| Formula | Space group | Functional | Result |
|---|---|---|---|
| orthorhombic Mg3Zn2Ga2 | Immm | r2SCAN | shear modulus 30.0 GPa; Young's modulus 76.9 GPa; Poisson ratio 0.28; density 4.52 g/cm³; hydrostatic bulk modulus 55.2 GPa; universal anisotropy index 1.3 |
| CSO3ClF3 | P21/c | HSE06 | calculated band gap 6.61 eV |
| monoclinic Mg2Pt2Ge | C2/c | r2SCAN | quadrupole coupling size (Ge) 31.7 MHz; highest NQR line (Ge) 5.18 MHz |
| orthorhombic CeNi4Si | Cmmm | r2SCAN | reflectance (450 nm) 54 %; reflectance (550 nm) 60 %; reflectance (633 nm) 64 %; reflectance (650 nm) 65 % |
| RaCuCmS3 | Cmcm | r²SCAN+rVV10 | volume 24.3 Å³ per atom |
| orthorhombic BaSrCuGe3 | Fmmm | r2SCAN | permittivity at 633 nm (ε1) 7.1; permittivity at 633 nm (ε2) 17 |
| tetragonal Ta4NiIr | I422 | r2SCAN | shear modulus 83.8 GPa; Young's modulus 226 GPa; Poisson ratio 0.35; density 16.4 g/cm³; hydrostatic bulk modulus 245 GPa; universal anisotropy index 0.65 |
| orthorhombic AgGaTeS | I2_12_12_1 | r²SCAN+rVV10 | electron effective mass 0.15 electron masses |
| monoclinic Ca3Ga2Ge4 | C2/m | r2SCAN | states at the Fermi level per eV per atom of its element (Ca 3d) 0.062; states at the Fermi level per eV per atom of its element (Ga 4s) 0.029; states at the Fermi level per eV per atom of its element (Ga 4p) 0.032; states at the Fermi level per eV per atom of its element (Ge 4s) 0.011; states at the Fermi level per eV per atom of its element (Ge 4p) 0.076 |
| orthorhombic LaCuSnS3 | Pnma | r2SCAN | volume 22.2 Å³ per atom |
| monoclinic Tl3Ce2PuS6 | C2/m | r²SCAN+rVV10 shifted to the HSE06 gap | refractive index at long wavelengths 2.34; electronic permittivity 5.49; refractive index at 589 nm 2.44; birefringence at long wavelengths 0.046; birefringence at 589 nm 0.074; onset of direct absorption at 1 per μm 2.71 eV |
| hexagonal ZrNiAl | P-62m | r2SCAN | states at the Fermi level 0.34 per eV per atom |
| orthorhombic AcCm3N4 | Amm2 | r2SCAN | net spin moment (with spin-orbit coupling) 20.46 μB per formula unit |
| Ca6Au2S | P21/c | r2SCAN | states at the Fermi level 0.64 per eV per atom |
| cubic Gd4IrCd | F-43m | r2SCAN | net spin moment (with spin-orbit coupling) 3.70 μB per formula unit |
| Ca4Al | Ibam | r2SCAN | mean Bader basin volume (Ca) 29.9 Å³; mean Bader basin volume (Al) 62.6 Å³ |
| K5NaI6 | C2/m | r²SCAN+rVV10 | energy above hull 8 meV/atom; cohesive energy 2.85 eV/atom; density 3.29 g/cm³; formation energy with spin-orbit coupling -1.634 eV/atom |
| orthorhombic MgNiZn4 | Pmma | r2SCAN | mean Bader charge (Mg) 1.56 e; mean Bader charge (Ni) -0.54 e; mean Bader charge (Zn) -0.25 e |
| tetragonal TiCuSi2 | I4/mmm | r2SCAN | field gradient Vzz (Ti) 1.32 ×10²¹ V/m²; field gradient's asymmetry (Ti) 0.00; quadrupole coupling size (Ti) 7.91 MHz; highest NQR line (Ti) 1.69 MHz; field gradient Vzz (Cu) 1.83 ×10²¹ V/m²; field gradient's asymmetry (Cu) 0.00 |
| tetragonal Cs2NbBr5Cl | I4mm | r²SCAN+rVV10 | electron effective mass 2.10 electron masses |
| NiGaSi | F-43m | r2SCAN | reflectance (450 nm) 54 %; reflectance (550 nm) 32 %; reflectance (633 nm) 32 %; reflectance (650 nm) 35 % |
| trigonal Ba2Mg12Si7 | P-3 | r2SCAN | mean Bader basin volume (Ba) 27.7 Å³; mean Bader basin volume (Mg) 7.3 Å³; mean Bader basin volume (Si) 45.9 Å³ |
| orthorhombic Zr3TiSb2 | Immm | r2SCAN | elastic constant (C44) 34.8 GPa; elastic constant (C55) 30.8 GPa; elastic constant (C66) 106 GPa |
| tetragonal FeV2O6 | P4_2nm | HSE06 | calculated least direct gap 2.23 eV |